Relaxed structures from a DFT study of CH3CH(CH2)CH3 adsorbed on Al-terminated γ-TiAl(110) precovered with 4.4 Al(CH3) per nm²

They can include metastable forms and reference structures, such as a clean host or a free molecule. Learned potentials proposed many of the starting structures, and made any amorphous part.

A slab (Al54C10H27Ti36), relaxed in rev-vdW-DF2 with the first 48 atoms held:
127
Lattice="12.1905 0 0 -4.0635 11.2331 0 0 0 27.5" pbc="T T F"
Al 0 1.404 6
Al 4.064 1.404 6
Al 8.127 1.404 6
Al 0 4.212 6
Al 4.064 4.212 6
Al 8.127 4.212 6
Al 0 7.021 6
Al 4.064 7.021 6
Al 8.127 7.021 6
Al 0 9.829 6
Al 4.064 9.829 6
Al 8.127 9.829 6
Ti 2.032 0 7.404
Ti 6.095 0 7.404
Ti 10.159 0 7.404
Ti 2.032 2.808 7.404
Ti 6.095 2.808 7.404
Ti 10.159 2.808 7.404
Ti -2.032 5.617 7.404
Ti 2.032 5.617 7.404
Ti 6.095 5.617 7.404
Ti -2.032 8.425 7.404
Ti 2.032 8.425 7.404
Ti 6.095 8.425 7.404
Al 0 1.404 8.808
Al 4.064 1.404 8.808
Al 8.127 1.404 8.808
Al 0 4.212 8.808
Al 4.064 4.212 8.808
Al 8.127 4.212 8.808
Al 0 7.021 8.808
Al 4.064 7.021 8.808
Al 8.127 7.021 8.808
Al 0 9.829 8.808
Al 4.064 9.829 8.808
Al 8.127 9.829 8.808
Ti 2.032 0 10.212
Ti 6.095 0 10.212
Ti 10.159 0 10.212
Ti 2.032 2.808 10.212
Ti 6.095 2.808 10.212
Ti 10.159 2.808 10.212
Ti -2.032 5.617 10.212
Ti 2.032 5.617 10.212
Ti 6.095 5.617 10.212
Ti -2.032 8.425 10.212
Ti 2.032 8.425 10.212
Ti 6.095 8.425 10.212
Al -0.01 1.417 11.585
Al 4.064 1.393 11.604
Al -0.002 4.241 11.618
Al 4.06 4.216 11.606
Al 8.134 4.183 11.626
Al 0.004 7.027 11.604
Al 4.07 7.04 11.616
Al 8.117 6.997 11.616
Al 0.006 9.815 11.619
Al 8.124 9.811 11.59
Al 4.058 9.854 11.627
Al 8.135 1.407 11.675
Ti 1.978 0.015 12.939
Ti 2.003 2.787 12.936
Ti -2.037 8.39 12.948
Ti 6.085 5.57 12.993
Ti 2.049 5.663 12.963
Ti 6.094 8.465 12.981
Ti 10.301 0.032 13.096
Ti 5.987 2.78 13.112
Ti 10.3 2.823 13.131
Ti 10.146 5.602 13.091
Ti 1.956 11.23 13.117
Ti 2.043 8.438 13.152
Al 8.093 4.091 14.261
Al 0.213 4.221 14.324
Al 3.887 4.199 14.3
Al -0.028 7.019 14.274
Al 8.012 6.964 14.328
Al 4.207 7.065 14.322
Al 8.257 9.806 14.272
Al -0.202 9.86 14.296
Al 4.135 9.952 14.265
Al 3.913 1.39 14.351
Al 8.18 1.408 14.357
Al 0.235 1.402 14.784
Al 10.209 4.79 15.647
Al 6.029 5.096 15.594
Al 2.08 6.212 15.581
Al -2.095 8.043 15.58
Al 6.168 8.875 15.6
Al 1.993 9.374 15.667
H 2.731 2.241 16.668
C 0.119 1.209 16.789
H 0.456 0.181 17.042
H 11.218 1.216 16.983
H 0.578 3.234 17.383
C -1.991 8.243 17.549
C 10.088 4.598 17.61
C 6.033 5.032 17.57
C 2.041 6.067 17.56
C 6.096 8.916 17.575
C 1.962 9.757 17.605
C 2.339 2.042 17.68
C 0.818 2.205 17.725
H -2.015 9.316 17.802
H 1.874 10.845 17.757
H 9.955 3.535 17.863
H 6.375 4.042 17.91
H 2.252 5.028 17.858
H 5.874 9.942 17.911
H 2.626 1.012 17.956
H 5.026 5.205 17.98
H 9.225 5.153 18.007
H 6.709 5.789 17.997
H 1.056 6.344 17.965
H 2.795 6.718 18.028
H -1.059 7.819 17.951
H 5.31 8.25 17.963
H 7.054 8.615 18.023
H -1.196 4.959 18.12
H 9.356 7.754 18.058
H 1.107 9.273 18.101
H 2.884 9.417 18.1
H 2.847 2.729 18.377
C 0.321 2.067 19.169
H -0.77 2.196 19.231
H 0.563 1.064 19.56
H 0.791 2.811 19.833

A slab (Al54C10H27Ti36), relaxed in rev-vdW-DF2 with the first 48 atoms held:
127
Lattice="12.1905 0 0 -4.0635 11.2331 0 0 0 27.5" pbc="T T F"
Al 0 1.404 6
Al 4.064 1.404 6
Al 8.127 1.404 6
Al 0 4.212 6
Al 4.064 4.212 6
Al 8.127 4.212 6
Al 0 7.021 6
Al 4.064 7.021 6
Al 8.127 7.021 6
Al 0 9.829 6
Al 4.064 9.829 6
Al 8.127 9.829 6
Ti 2.032 0 7.404
Ti 6.095 0 7.404
Ti 10.159 0 7.404
Ti 2.032 2.808 7.404
Ti 6.095 2.808 7.404
Ti 10.159 2.808 7.404
Ti -2.032 5.617 7.404
Ti 2.032 5.617 7.404
Ti 6.095 5.617 7.404
Ti -2.032 8.425 7.404
Ti 2.032 8.425 7.404
Ti 6.095 8.425 7.404
Al 0 1.404 8.808
Al 4.064 1.404 8.808
Al 8.127 1.404 8.808
Al 0 4.212 8.808
Al 4.064 4.212 8.808
Al 8.127 4.212 8.808
Al 0 7.021 8.808
Al 4.064 7.021 8.808
Al 8.127 7.021 8.808
Al 0 9.829 8.808
Al 4.064 9.829 8.808
Al 8.127 9.829 8.808
Ti 2.032 0 10.212
Ti 6.095 0 10.212
Ti 10.159 0 10.212
Ti 2.032 2.808 10.212
Ti 6.095 2.808 10.212
Ti 10.159 2.808 10.212
Ti -2.032 5.617 10.212
Ti 2.032 5.617 10.212
Ti 6.095 5.617 10.212
Ti -2.032 8.425 10.212
Ti 2.032 8.425 10.212
Ti 6.095 8.425 10.212
Al 0 1.401 11.588
Al 4.065 1.397 11.631
Al 0.002 4.231 11.6
Al 4.064 4.21 11.616
Al 8.124 4.188 11.632
Al 0 7.04 11.595
Al 4.067 7.041 11.6
Al 8.119 6.984 11.614
Al -0.002 9.84 11.615
Al 8.123 9.79 11.583
Al 4.068 9.87 11.62
Al 8.132 1.424 11.676
Ti 1.999 2.8 12.936
Ti 2.029 5.684 12.954
Ti -2.033 8.377 12.964
Ti 6.091 8.421 12.964
Ti 2.036 8.491 12.964
Ti -2.114 11.2 12.974
Ti 10.318 2.813 13.093
Ti -1.969 5.614 13.086
Ti 6.027 5.581 13.061
Ti 6.237 11.22 13.074
Ti 6.044 0.044 13.169
Ti 5.953 2.807 13.344
Al 8.195 4.23 14.236
Al 8.329 1.405 14.324
Al 0.194 4.26 14.339
Al 3.771 4.259 14.326
Al 0.095 7.037 14.298
Al 8.069 6.967 14.28
Al 4.019 7.066 14.304
Al -0.121 9.832 14.308
Al 8.198 9.752 14.294
Al 4.111 9.891 14.283
Al 3.752 1.361 14.355
Al 0.281 1.399 14.771
Al 6.022 4.373 15.647
Al -2.032 8.09 15.572
Al 6.106 8.541 15.578
Al 2.025 8.696 15.569
Al 6.064 1.425 15.681
Al 10.232 3.204 15.653
H 2.687 2.577 16.642
C 0.312 1.068 16.783
H 0.875 0.114 16.869
H 11.467 0.805 17.078
C -2.071 8.036 17.549
C 2.042 8.517 17.539
C 6.139 1.107 17.634
C 2.419 2.193 17.64
H 0.467 3.068 17.611
C 9.87 3.478 17.577
C 5.995 4.836 17.575
C 6.095 8.663 17.551
H 8.867 3.912 17.709
H 2.904 1.209 17.769
C 0.903 2.065 17.794
H 6.567 5.755 17.772
H 2.071 7.447 17.801
H 5.9 9.709 17.843
H 5.933 0.057 17.886
H 4.961 5.003 17.917
H 9.462 7.224 17.898
H 7.141 1.357 18.022
H 10.598 4.165 18.037
H -1.068 7.863 17.968
H 5.309 8.033 17.993
H 7.061 8.368 17.987
H -2.455 8.984 17.96
H 1.144 8.954 18.001
H 2.926 8.998 17.984
H 9.903 2.528 18.131
H 5.406 1.734 18.165
H 6.424 4.029 18.188
H 2.846 2.881 18.388
C 0.562 1.661 19.233
H -0.525 1.584 19.384
H 1.002 0.677 19.465
H 0.957 2.387 19.962

A slab (Al54C10H27Ti36), relaxed in rev-vdW-DF2 with the first 48 atoms held:
127
Lattice="12.1905 0 0 -4.0635 11.2331 0 0 0 27.5" pbc="T T F"
Al 0 1.404 6
Al 4.064 1.404 6
Al 8.127 1.404 6
Al 0 4.212 6
Al 4.064 4.212 6
Al 8.127 4.212 6
Al 0 7.021 6
Al 4.064 7.021 6
Al 8.127 7.021 6
Al 0 9.829 6
Al 4.064 9.829 6
Al 8.127 9.829 6
Ti 2.032 0 7.404
Ti 6.095 0 7.404
Ti 10.159 0 7.404
Ti 2.032 2.808 7.404
Ti 6.095 2.808 7.404
Ti 10.159 2.808 7.404
Ti -2.032 5.617 7.404
Ti 2.032 5.617 7.404
Ti 6.095 5.617 7.404
Ti -2.032 8.425 7.404
Ti 2.032 8.425 7.404
Ti 6.095 8.425 7.404
Al 0 1.404 8.808
Al 4.064 1.404 8.808
Al 8.127 1.404 8.808
Al 0 4.212 8.808
Al 4.064 4.212 8.808
Al 8.127 4.212 8.808
Al 0 7.021 8.808
Al 4.064 7.021 8.808
Al 8.127 7.021 8.808
Al 0 9.829 8.808
Al 4.064 9.829 8.808
Al 8.127 9.829 8.808
Ti 2.032 0 10.212
Ti 6.095 0 10.212
Ti 10.159 0 10.212
Ti 2.032 2.808 10.212
Ti 6.095 2.808 10.212
Ti 10.159 2.808 10.212
Ti -2.032 5.617 10.212
Ti 2.032 5.617 10.212
Ti 6.095 5.617 10.212
Ti -2.032 8.425 10.212
Ti 2.032 8.425 10.212
Ti 6.095 8.425 10.212
Al 0.004 1.428 11.627
Al 4.047 1.404 11.637
Al 8.141 1.396 11.639
Al 0 4.222 11.626
Al 4.06 4.197 11.609
Al 8.13 4.2 11.613
Al 0.009 7.013 11.618
Al 4.055 7.037 11.605
Al 8.128 7.018 11.603
Al -0.002 9.837 11.623
Al 8.131 9.812 11.585
Al 4.061 9.854 11.625
Ti 1.958 0.003 13.006
Ti 6.093 2.774 12.989
Ti 10.195 2.819 13.04
Ti 6.081 5.64 12.964
Ti -2.027 8.397 12.972
Ti 2.032 8.45 12.986
Ti 6.09 8.446 12.971
Ti 10.268 0.001 13.057
Ti 1.997 2.832 13.081
Ti 2.084 5.606 13.055
Ti 10.121 5.621 13.08
Ti 6.059 0.02 13.156
Al 3.904 1.397 14.345
Al 8.242 1.39 14.32
Al 4.206 4.232 14.286
Al 8.015 4.214 14.291
Al -0.032 4.279 14.299
Al 0.057 7.013 14.29
Al 8.06 6.992 14.291
Al 4.074 7.052 14.302
Al -0.093 9.831 14.313
Al 8.183 9.765 14.267
Al 4.102 9.876 14.298
Al 0.111 1.408 14.774
Al 6.083 2.375 15.576
Al 10.106 3.169 15.622
Al 2.09 3.553 15.633
Al -2.044 8.137 15.576
Al 6.109 8.5 15.586
Al 2.036 8.611 15.583
H 8.014 10.919 16.616
C -0.217 0.789 16.728
H 10.892 0.919 16.935
H 2.542 1.043 16.962
C 2.293 4.219 17.494
H 2.902 5.137 17.461
C -1.998 7.972 17.548
C 6.075 2.339 17.553
C 9.911 3.498 17.563
C 6.055 8.469 17.563
C 1.997 8.624 17.56
H 9.366 4.443 17.721
H -2.028 6.905 17.822
H -2.012 10.82 17.844
C 2.035 0.689 17.877
H 6.578 1.431 17.921
H 1.321 4.477 17.942
H 5.413 7.646 17.915
H 1.509 7.715 17.946
H 1.43 9.495 17.926
C 0.593 1.195 17.966
H 0.615 2.296 18.035
H 5.049 2.343 17.951
H 6.605 3.211 17.967
H 7.055 8.329 17.998
H -1.076 8.402 17.967
H -2.855 8.469 18.027
H 3.009 8.675 17.987
H 5.643 9.413 17.951
H 9.337 2.696 18.052
H 10.885 3.576 18.068
H 2.798 3.5 18.155
H 2.634 1.01 18.744
C -0.063 0.668 19.25
H 8.012 10.8 19.23
H 11.101 1.051 19.358
H 0.507 0.964 20.145

A slab (Al54C10H27Ti36), relaxed in rev-vdW-DF2 with the first 48 atoms held:
127
Lattice="12.1905 0 0 -4.0635 11.2331 0 0 0 27.5" pbc="T T F"
Al 0 1.404 6
Al 4.064 1.404 6
Al 8.127 1.404 6
Al 0 4.212 6
Al 4.064 4.212 6
Al 8.127 4.212 6
Al 0 7.021 6
Al 4.064 7.021 6
Al 8.127 7.021 6
Al 0 9.829 6
Al 4.064 9.829 6
Al 8.127 9.829 6
Ti 2.032 0 7.404
Ti 6.095 0 7.404
Ti 10.159 0 7.404
Ti 2.032 2.808 7.404
Ti 6.095 2.808 7.404
Ti 10.159 2.808 7.404
Ti -2.032 5.617 7.404
Ti 2.032 5.617 7.404
Ti 6.095 5.617 7.404
Ti -2.032 8.425 7.404
Ti 2.032 8.425 7.404
Ti 6.095 8.425 7.404
Al 0 1.404 8.808
Al 4.064 1.404 8.808
Al 8.127 1.404 8.808
Al 0 4.212 8.808
Al 4.064 4.212 8.808
Al 8.127 4.212 8.808
Al 0 7.021 8.808
Al 4.064 7.021 8.808
Al 8.127 7.021 8.808
Al 0 9.829 8.808
Al 4.064 9.829 8.808
Al 8.127 9.829 8.808
Ti 2.032 0 10.212
Ti 6.095 0 10.212
Ti 10.159 0 10.212
Ti 2.032 2.808 10.212
Ti 6.095 2.808 10.212
Ti 10.159 2.808 10.212
Ti -2.032 5.617 10.212
Ti 2.032 5.617 10.212
Ti 6.095 5.617 10.212
Ti -2.032 8.425 10.212
Ti 2.032 8.425 10.212
Ti 6.095 8.425 10.212
Al 0.001 1.389 11.626
Al 4.064 1.425 11.586
Al 8.127 1.38 11.624
Al -0.008 4.212 11.619
Al 4.059 4.221 11.604
Al 8.138 4.198 11.602
Al -0.001 7.014 11.623
Al 4.06 7.03 11.614
Al 8.13 7.036 11.609
Al 0 9.806 11.623
Al 4.048 9.826 11.64
Al 8.142 9.838 11.639
Ti 2.131 0.003 13.04
Ti 2.027 2.821 12.972
Ti 6.107 2.81 12.97
Ti 10.152 2.773 12.988
Ti 6.128 5.589 12.99
Ti 10.116 5.622 13.028
Ti -1.993 8.421 13.041
Ti 6.099 8.453 12.988
Ti 1.938 11.225 13.02
Ti 2.036 5.62 13.077
Ti 1.988 8.398 13.085
Ti 6.086 11.211 13.162
Al 0.071 1.38 14.304
Al 8.042 1.368 14.31
Al 4.081 1.478 14.27
Al -0.058 4.196 14.301
Al 4.081 4.249 14.275
Al 8.167 4.197 14.304
Al -0.055 6.947 14.306
Al 4.2 7.009 14.273
Al 8.044 7.014 14.294
Al 3.916 9.825 14.334
Al 8.253 9.849 14.33
Al 0.086 9.828 14.775
Al 10.148 2.549 15.585
Al 2.047 2.938 15.578
Al 6.096 2.978 15.584
Al 2.079 7.682 15.631
Al -2.081 8.079 15.634
Al 6.099 8.831 15.574
H 3.868 0.299 16.627
C -0.272 10.426 16.731
H -1.35 10.273 16.943
H 2.491 10.213 16.955
C 6.085 3.212 17.549
H 2.95 6.14 17.468
C 2.316 7.041 17.495
C 10.13 2.522 17.562
C 2.01 2.961 17.555
C -2.278 7.676 17.561
C 6.068 8.842 17.552
H 9.471 6.672 17.672
H 5.994 4.288 17.775
H 6.049 0.42 17.856
H 9.414 1.771 17.932
H 1.885 1.938 17.945
H 1.172 3.572 17.922
H 5.068 9.095 17.934
H 6.78 9.582 17.949
C 1.983 10.551 17.875
H 11.121 2.273 17.97
H 5.237 2.696 18.024
H 7.013 2.847 18.012
H 2.94 3.374 17.974
H 9.832 3.503 17.964
H 1.357 6.761 17.957
H 6.346 7.854 17.954
H 0.586 8.925 18.027
C 0.548 10.027 17.965
H -1.311 7.683 18.085
H 2.808 7.782 18.142
H -2.946 8.393 18.063
H 2.588 10.229 18.738
H 3.883 0.404 19.242
C -0.113 10.536 19.253
H -1.134 10.138 19.361
H 0.464 10.243 20.145

A slab (Al54C10H27Ti36), relaxed in rev-vdW-DF2 with the first 48 atoms held:
127
Lattice="12.1905 0 0 -4.0635 11.2331 0 0 0 27.5" pbc="T T F"
Al 0 1.404 6
Al 4.064 1.404 6
Al 8.127 1.404 6
Al 0 4.212 6
Al 4.064 4.212 6
Al 8.127 4.212 6
Al 0 7.021 6
Al 4.064 7.021 6
Al 8.127 7.021 6
Al 0 9.829 6
Al 4.064 9.829 6
Al 8.127 9.829 6
Ti 2.032 0 7.404
Ti 6.095 0 7.404
Ti 10.159 0 7.404
Ti 2.032 2.808 7.404
Ti 6.095 2.808 7.404
Ti 10.159 2.808 7.404
Ti -2.032 5.617 7.404
Ti 2.032 5.617 7.404
Ti 6.095 5.617 7.404
Ti -2.032 8.425 7.404
Ti 2.032 8.425 7.404
Ti 6.095 8.425 7.404
Al 0 1.404 8.808
Al 4.064 1.404 8.808
Al 8.127 1.404 8.808
Al 0 4.212 8.808
Al 4.064 4.212 8.808
Al 8.127 4.212 8.808
Al 0 7.021 8.808
Al 4.064 7.021 8.808
Al 8.127 7.021 8.808
Al 0 9.829 8.808
Al 4.064 9.829 8.808
Al 8.127 9.829 8.808
Ti 2.032 0 10.212
Ti 6.095 0 10.212
Ti 10.159 0 10.212
Ti 2.032 2.808 10.212
Ti 6.095 2.808 10.212
Ti 10.159 2.808 10.212
Ti -2.032 5.617 10.212
Ti 2.032 5.617 10.212
Ti 6.095 5.617 10.212
Ti -2.032 8.425 10.212
Ti 2.032 8.425 10.212
Ti 6.095 8.425 10.212
Al -0.014 1.411 11.596
Al 4.07 1.397 11.6
Al 8.134 1.415 11.613
Al 0.003 4.227 11.621
Al 4.059 4.194 11.601
Al 8.126 4.238 11.63
Al 0.018 7.025 11.638
Al 4.062 7.037 11.619
Al 0.003 9.824 11.612
Al 4.067 9.83 11.613
Al 8.123 9.807 11.606
Al 8.111 7.005 11.653
Ti 2.002 0.029 13.003
Ti 2.016 2.781 12.986
Ti 6.096 2.815 12.97
Ti 10.168 2.846 12.983
Ti 2.102 5.627 12.984
Ti -2.021 8.395 12.986
Ti 2.048 11.23 13.043
Ti 6.113 11.215 13.011
Ti 5.957 5.609 13.098
Ti 6.041 8.408 13.058
Ti 2.083 8.46 13.075
Ti -1.969 5.638 13.183
Al -0.096 1.387 14.275
Al 4.115 1.365 14.263
Al 8.166 1.442 14.301
Al 3.964 4.145 14.315
Al 0.136 4.209 14.323
Al 8.083 4.259 14.294
Al 8.019 6.999 14.333
Al 8.207 9.824 14.27
Al -0.122 9.852 14.271
Al 4.114 9.908 14.298
Al 0.185 7.026 14.356
Al 3.912 7.012 14.813
Al 2.018 2.241 15.573
Al 6.076 2.871 15.577
Al 10.176 3.095 15.579
Al -2.012 8.033 15.572
Al 6.162 8.79 15.634
Al 1.987 9.178 15.624
H 2.11 4.832 16.52
C 3.985 6.911 16.873
H 4.806 6.2 17.103
H 4.337 7.884 17.261
H 1.882 7.12 17.392
H 1.653 10.933 17.43
H 1.806 0.625 17.52
C 1.931 1.72 17.482
C -1.941 8.071 17.549
C 6.48 9.238 17.54
C 1.881 9.856 17.483
C 6.098 2.877 17.555
C 10.21 3.081 17.556
C 2.383 5.056 17.565
H 7.375 9.871 17.642
C 2.758 6.523 17.723
H 3.232 4.41 17.847
H 10.297 2.049 17.935
H 6.944 2.288 17.943
H -1.122 3.655 17.939
H 6.203 3.908 17.929
H -1.1 7.463 17.92
H -1.798 9.101 17.913
H 2.845 1.977 18.037
H 1.075 2.178 17.998
H 5.172 2.456 17.975
H 9.293 3.522 17.976
H 9.323 7.68 17.996
H 2.83 9.737 18.026
H 5.625 9.79 17.962
H 6.631 8.332 18.148
H 1.086 9.37 18.07
H 1.527 4.785 18.204
C 2.998 6.834 19.206
H 3.249 7.893 19.364
H 3.838 6.229 19.587
H 2.109 6.599 19.814

A slab (Al54C6H18Ti36), relaxed in rev-vdW-DF2 with the first 48 atoms held:
114
Lattice="12.1905 0 0 -4.0635 11.2331 0 0 0 27.5" pbc="T T F"
Al 0 1.404 6
Al 4.064 1.404 6
Al 8.127 1.404 6
Al 0 4.212 6
Al 4.064 4.212 6
Al 8.127 4.212 6
Al 0 7.021 6
Al 4.064 7.021 6
Al 8.127 7.021 6
Al 0 9.829 6
Al 4.064 9.829 6
Al 8.127 9.829 6
Ti 2.032 0 7.404
Ti 6.095 0 7.404
Ti 10.159 0 7.404
Ti 2.032 2.808 7.404
Ti 6.095 2.808 7.404
Ti 10.159 2.808 7.404
Ti -2.032 5.617 7.404
Ti 2.032 5.617 7.404
Ti 6.095 5.617 7.404
Ti -2.032 8.425 7.404
Ti 2.032 8.425 7.404
Ti 6.095 8.425 7.404
Al 0 1.404 8.808
Al 4.064 1.404 8.808
Al 8.127 1.404 8.808
Al 0 4.212 8.808
Al 4.064 4.212 8.808
Al 8.127 4.212 8.808
Al 0 7.021 8.808
Al 4.064 7.021 8.808
Al 8.127 7.021 8.808
Al 0 9.829 8.808
Al 4.064 9.829 8.808
Al 8.127 9.829 8.808
Ti 2.032 0 10.212
Ti 6.095 0 10.212
Ti 10.159 0 10.212
Ti 2.032 2.808 10.212
Ti 6.095 2.808 10.212
Ti 10.159 2.808 10.212
Ti -2.032 5.617 10.212
Ti 2.032 5.617 10.212
Ti 6.095 5.617 10.212
Ti -2.032 8.425 10.212
Ti 2.032 8.425 10.212
Ti 6.095 8.425 10.212
Al 0 1.403 11.616
Al 4.064 1.403 11.616
Al 8.127 1.404 11.616
Al 0 4.213 11.616
Al 4.063 4.213 11.616
Al 8.127 4.214 11.616
Al 0 7.021 11.616
Al 4.064 7.02 11.616
Al 8.127 7.02 11.617
Al 0 9.83 11.617
Al 4.063 9.829 11.616
Al 8.127 9.83 11.616
Ti 2.032 2.808 12.993
Ti 6.096 2.809 12.993
Ti 10.159 2.809 12.993
Ti -2.032 8.426 12.993
Ti 2.031 8.425 12.993
Ti 6.095 8.424 12.993
Ti 2.031 0.001 13.06
Ti 6.098 0.001 13.056
Ti 10.157 0 13.054
Ti -2.03 5.616 13.057
Ti 2.031 5.618 13.055
Ti 6.094 5.617 13.058
Al -0.005 1.398 14.311
Al 4.067 1.398 14.31
Al 8.128 1.401 14.312
Al 0.004 4.218 14.311
Al 4.06 4.217 14.311
Al 8.127 4.22 14.309
Al -0.001 7.016 14.311
Al 4.062 7.014 14.31
Al 8.13 7.016 14.311
Al 0.003 9.836 14.31
Al 4.065 9.834 14.312
Al 8.124 9.835 14.31
Al 2.028 2.789 15.599
Al 6.093 2.815 15.599
Al 10.156 2.823 15.599
Al -2.028 8.437 15.599
Al 2.035 8.423 15.599
Al 6.098 8.416 15.599
C 2.046 2.777 17.576
C 6.111 2.822 17.576
C 10.174 2.834 17.577
C -2.046 8.444 17.576
C 2.017 8.42 17.577
C 6.08 8.411 17.577
H 2.6 1.902 17.952
H 6.654 1.946 17.963
H 10.647 1.918 17.964
H 1.029 2.738 17.991
H 5.092 2.801 17.991
H 9.157 2.893 17.991
H 2.539 3.682 17.965
H 6.614 3.726 17.954
H 10.746 3.696 17.954
H -2.541 7.539 17.962
H 1.461 7.549 17.957
H 5.563 7.515 17.956
H 3.035 8.381 17.991
H 7.098 8.416 17.991
H -1.028 8.479 17.991
H -2.598 9.319 17.955
H 1.526 9.328 17.96
H 5.55 9.296 17.962
